Computed values

ordered Hf0.5Zr0.5O2 [P21], substitutional strontium impurity at the hafnium site, alloy with ordered site occupancies | r²SCAN with HSE06 band edges + a polaron self-interaction correction (remark: a charge may not be stable; the host's gap may be too narrow; the carriers probably lie mostly on the host's atoms) | transition level above valence band (-1/-2) 1.25 eV | transition level below conduction band (-1/-2) 4.46 eV
one adsorbed V atom on an Zn(0001) substrate | transition-state theory on r²SCAN+rVV10 (remark: this method missed its lab check on barriers) | rate per path of hopping in the easiest direction (25 °C) 1.9e+10 s⁻¹ | rate per path of hopping in the easiest direction (100 °C) 5.8e+10 s⁻¹ | rate per path of hopping in the easiest direction (250 °C) 2e+11 s⁻¹
cubic strontium titanate, substitutional scandium impurity at the titanium site, μ_i = μ_i(pure element) for every species | HSE06 hybrid DFT (remark: a hybrid suits this metal reservoir poorly; not checked against measurements) | formation energy with Fermi level in mid gap 0.64 eV | most stable charge with Fermi level in mid gap -1 e | formation energy with Fermi level at valence band top (charge +1) 1.39 eV | formation energy with Fermi level at valence band top (charge -1) 2.31 eV
amorphous InGaZnO_x (In/Ga/Zn molar ratio 2/1/3), O atom (bonded to 4 In; 3.93 Å from the defect) at an O vacancy with one H 2.6 Å away (charge -1; as H on metal; the missing O was bonded to 3 In and 1 Zn; the metals nearest to the vacant site are In at 1.8 Å, Zn at 2.3 Å, In at 2.3 Å, In at 2.6 Å and Zn at 2.8 Å) | LAK on r²SCAN geometries (remark: such values missed their lab check; a learned potential made the glass; it may ionize in a larger cell; metals trap two of the electrons, and in HSE06 such forms are almost never as stable as charge +1) | quadrupole coupling C_Q of ¹⁷O -2.27 MHz
amorphous InGaZnO_x (In/Ga/Zn molar ratio 5/1/3), Zn atom (bonded to 4 O; 2.80 Å from the defect) at an O vacancy holding one H (charge +1; as H on metal; the missing O was bonded to 2 In and 2 Zn; nearest metals In at 1.9 Å, Zn at 2.0 Å, Zn at 2.4 Å, In at 2.6 Å and Ga at 3.5 Å) | LAK on r²SCAN geometries (remark: such values missed their lab check; a learned potential made the glass) | quadrupole coupling C_Q of ⁶⁷Zn 25.3 MHz
monoclinic HfO2 [P21/c], S on O's site next to Ti on Hf's site, charge -2, spin 1, on the O site with 3 Hf at a mean 2.08 Å, about C1 symmetry, nucleus: O with 3 Hf at 2.10 to 2.19 Å and 1 Ti at 2.28 Å, 2.28 Å from the atom with the most spin | r²SCAN on HSE06 geometries (remark: in a test radical the isotropic part was over 25% off the all-electron value) | isotropic ¹⁷O hyperfine coupling a 0.28 MHz | axial ¹⁷O hyperfine coupling b (A∥ = a + 2b) -0.62 MHz
β-Si3N4(0001) with surface densities of 6.0 nm⁻² for NH2 and 6.0 nm⁻² for NH, band of the umbrella of CH3 bonded to C (mixed with the wag of CH2 bonded to C and N; one mode per cell) at the reacting site after the step N-Hf(NH2)(NEtMe)2* + NH3 → N-Hf(NH2)2(NEtMe)* + HNEtMe (earlier: Hf(NEtMe)4 binds at N-H and loses NEtMe as HNEtMe, then NH3 replaces the grafted group's NEtMe with NH2, releasing HNEtMe), simulation cell of 1.5 nm² | GGA-PBEsol (remark: not checked against measurements; the product may have lower forms; rough, from few k-points) | infrared intensity (per cell, summed over both in-plane directions) 0.2 km/mol
sapphire (alumina), gallium–yttrium defect pair (Ga_Al–Y_Al), lowest formation energy configuration for each q | DD-r²SCAN (remark: not checked against measurements) | relaxation volume (charge -2, Fermi level at the valence band top) 29.5 Å³ | relaxation volume (charge -2, Fermi level at the conduction band bottom) 13.4 Å³ | slope of the formation energy with tensile biaxial strain in the (001) plane (charge -2, Fermi level at the valence band top) -1062 meV/% | slope of the formation energy with tensile strain under uniaxial stress along [100] (charge -2, Fermi level at the valence band top) -375 meV/%
amorphous gallium-zinc oxide (2:1 Ga:Zn), O atom (bonded to 2 Ga and 1 Zn; 2.61 Å from the defect) at an O vacancy holding one H (charge -1; as H on metal; the missing O was bonded to 3 Ga; nearest metals Ga at 1.6 Å, Ga at 1.7 Å, Ga at 2.2 Å, Zn at 3.3 Å and Ga at 3.5 Å) | HSE06 on r²SCAN geometries (remark: such values missed their lab check; a learned potential made the glass; metals trap two of the electrons) | quadrupole coupling C_Q of ¹⁷O 5.79 MHz
V_As with 2 H added near the interface of Al2O3 on Ga-terminated GaAs(001), 1.7 Å inside GaAs from interface 1, the cation-terminated top GaAs (001) surface capped by Al2O3 | r2SCAN meta-GGA (remark: one site in one model; includes a wider rearrangement of the stack; not checked against measurements) | binding energy (positive if bound) relative to 2 free H atoms (charge -1 before and after) 6.23 eV
[Cu(C8H4O4)(H2O)4](aq) + e⁻ ⇌ [Cu(C8H4O4)(H2O)2]⁻(aq) + 2 H2O, ligand, in any protonation state: phthalate | ωB97M-V/SMD//B3LYP-D4 with 12 explicit outer waters (remark: the method's mean absolute error on like measurements is 0.19 V) | standard reduction potential vs SHE 0.04 V
Si4O5N2 film on the Si(001) substrate, Si atom (bonded to 3 O at 1.64 to 1.66 Å and 1 Si at 2.48 Å; 1.3 Å from the defect's centre; 4.2 Å into the amorphous Si4O5N2 from the interface) at an O vacancy (charge 0; 4.2 Å into the amorphous Si4O5N2 from the interface) in a stack | PBEsol ΔSCF on HSE06 geometries (remark: atoms' shifts narrowly missed their lab check; one small model of the interface; the frozen core made Si's shifts 12% too large in test molecules; includes this model's interface dipole) | core-level Si 2p binding-energy shift (relative to the mean line inside the Si without the defect) 3.17 eV | initial-state part of the Si 2p shift (relative to the mean line inside the Si without the defect) 1.60 eV | final-state (screening) part of the Si 2p shift (relative to the mean line inside the Si without the defect) 1.57 eV
hexagonal La2O3 [P-3m1], N on O's site next to a vacancy of La, charge +4, at a 4-fold site of O, C1 symmetry, local vibrational mode: the 5th highest of 6, mostly of atoms other than the defect's N | r2SCAN meta-GGA (remark: its lab check passed, but had no case like this) | isotope shift of the harmonic wavenumber (¹⁵N in place of ¹⁴N at the defect's N) -2.0 cm-1
ordered In0.5Al0.5P [P-4m2], substitutional fluorine impurity at the phosphorus site | DD-RSH-CAM (remark: a charge may not be stable; a further charge may be stable) | lowest stable charge -2 e
h-boron nitride, nitrogen–hydrogen defect pair (N_B–H_i), at the measured lattice, charge -2, spin 1/2, about C1 symmetry, nucleus: N with 3 B at 1.43 to 1.47 Å, 3.06 Å from the atom with the most spin | HSE06 hybrid DFT | isotropic ¹⁴N hyperfine coupling a 5.09 MHz | axial ¹⁴N hyperfine coupling b (A∥ = a + 2b) 0.84 MHz | net spin on the atom (in its Voronoi cell) 0.011 electrons | net s spin on the atom (in its PAW sphere) 0.002 electrons | net p spin on the atom (in its PAW sphere) 0.007 electrons
reactant-side complex (gas-phase protolysis, Mo(NH2)2Cl2 + NH3 → Mo(NH2)3Cl + HCl), triplet state | r²SCAN-D4//ωB97X-D3(BJ) (remark: not checked against measurements) | enthalpy at 298 K relative to the separated reactants -118.4 kJ/mol
formerly bare GaN(10-10) after exchanging 2.0 N per nm² for Br at 3 Br per N, cell area 0.99 nm² | r²SCAN+rVV10 | shift of the vacuum level from the unmodified surface (against the potential deep in the slab) 1.21 eV
Gd-for-Hf substitution at a (011)-plane 90° domain wall with head-to-tail polarization in the Pca2_1 phase of Hf0.5Zr0.5O2, a twin that exchanges b and c, by the operation (a,c,b), cations ordered in planes that alternate along a, charge -1, defect at (0, 0, 0) of the non-polar parent's cell, one defect per 75 Å² of wall, wall moving with oxygen staying in its cation tetrahedron | PBEsol on r²SCAN+rVV10 geometries (remark: not checked against measurements; the periodic cell distorts the wall's potential step; the wall slides freely from some places; uncorrected for its images' field, which can attract the wall) | highest overall climb for the wall to pass the defect (easier direction) 0.262 eV | highest overall climb for the wall to pass the defect (harder direction) 0.329 eV
H transfer to the surface ((CH3)3CN* → CH3C(CH2)(CH3)N* + H*) on the Si-terminated (112) slab of tetragonal MoSi2 with a preadsorbed N layer of 7.3 atoms nm⁻², A = 1.24 nm² | RPBE//rev-vdW-DF2 (remark: not checked against measurements; the surface itself rearranges; an adsorbed state may be short-lived; the layer rearranges into a higher form than its reference, and a lower one may exist; the layer has a lower arrangement that the search missed; may include a further rebuilding of the surface) | reaction energy (each species adsorbed separately) -0.31 eV
gaseous S(NEt2)2⁺, doublet, cation of: bis(diethylamido)sulfur | ωB97X-D3(BJ) | Hirshfeld charge on the S atom 0.32 e | least positive Hirshfeld charge on one diethylamido ligand 0.25 e | most positive Hirshfeld charge on one diethylamido ligand 0.43 e | Hirshfeld spin population on the S atom 0.39 | lowest Hirshfeld spin population on one diethylamido ligand 0.07 | highest Hirshfeld spin population on one diethylamido ligand 0.53
polar orthorhombic (Pca21) HfO2 with Y on 3.12% of the cation sites and H on 1.56% of the anion sites, stress-free, one quasi-random Hf31YO63H cell | HSE06 hybrid DFT (remark: not checked against measurements) | Hill bulk modulus 218 GPa | Hill shear modulus 116 GPa
stack of α-In2Se3 (fourfold side up), α-In2Se3 (fourfold side down) and α-In2Se3 (fourfold side down) (bottom to top) in AcBbA CaAbC BcCaB stacking, site order: bottom to top, uppercase = anion | r²SCAN+rVV10 (remark: not checked against measurements; rough, as the gap is nearly or fully closed) | interlayer binding energy (per interface) 15.49 meV/Å² | electrostatic potential step (vacuum above minus below) -848.9 mV | out-of-plane 2D polarization (positive upward) -7.516 pC/m
the gas-phase protolysis MoHCl4 + H2 → MoH2Cl3 + HCl | PBE0-D3(BJ)//ωB97X-D3(BJ) (remark: the same calculation in ωB97M-V missed its lab check on transition metals' reaction enthalpies) | reaction enthalpy at 298 K 37.8 kJ/mol
clean p(2×2)-reconstructed Si0.5Ge0.5(100) surface with asymmetric dimers, O atom (bonded to 2 O) of intact adsorbed O3, θ = 0.82 nm⁻² | PBEsol ΔSCF on r²SCAN+rVV10 geometries (remark: not checked against measurements; one random arrangement of the alloy; at best metastable, as a reacted form is lower; less sure, as electrons probably drifted into a level that the hole pulls down) | core-level O 1s binding-energy shift (relative to O bonded to 2 O in gaseous O3) -9.38 eV